Simulation summary

monoclinic SrCu$_{2}$Sn$_{2}$ (C2/m) | hybrid DFT (HSE06) | density of states within about 0.2 eV of the Fermi energy: 0.313 states/eV per atom